a free-standing (011) film of 8 cation layers cut from polar orthorhombic (Pca21) HfO2 (polar axis c, with 1 × (3 O replaced by 2 N) on each face per 37 Å² cell) was studied in r2SCAN+rVV10 (remark: the same calculation in HSE06 missed its lab check; the k-mesh can miss a band edge), where its ionization energy (IE) from the bulk VBM at the face with positive polarization charge equals 6.49 eV.